DFT results

## MoTi [Pm-3m]
PET-OMat-S (machine-learned potential) results
energy relative to the C2/m phase: -107.7 meV atom⁻¹

## ordered PbS0.5Se0.5 [P4/mmm]
MACE-MPA-0 (machine-learned potential) results
energy relative to the C2/m phase: 4.84 meV atom⁻¹